gas-phase reaction InHMe2 → InMe2 + H / PBE0-D3(BJ) / In-L bond length in the reactant (L = leaving ligand, bound through H): 1.738 Å / overall Wiberg-Mayer bond order between the leaving ligand and the rest of the complex: 0.90 / inverse compliance constant of the breaking bond: 178 N/m / Bader charge of the leaving ligand in the reactant: -0.39 e / D_e to unrelaxed fragments: 299 kJ mol⁻¹